DFT results

According to hybrid DFT (HSE06), Cl6 H1 U1 (P-1) has a calculated least direct gap of 3.60 eV.
According to DFT (r2SCAN), CsSmP4O12 (P21/c) (remark: 4f levels left out) has a calculated least direct gap of 6.46 eV.
According to DFT (r2SCAN), As1 Bi1 O4 (Pmn2_1) has a calculated least direct gap of 3.72 eV and a calculated band gap with spin-orbit coupling of 2.84 eV.
At the r²SCAN+U level, As2 Mn1 O8 Ra1 (C2/m) shows a calculated least direct gap of 2.37 eV and a calculated band gap with spin-orbit coupling of 2.34 eV.